First-principles data

compound & symmetry & system & method & remark & highest zone-center phonon [cm-1] \\
\hline
NbYC$_2$ & R-3m, No. 166 & - & MACE-MPA-0 (machine-learned potential) & without LO-TO splitting & 552 \\
VO$_2$ & - & isolated sheet & SevenNet-l3i5 (machine-learned potential) & without LO-TO splitting & 751 \\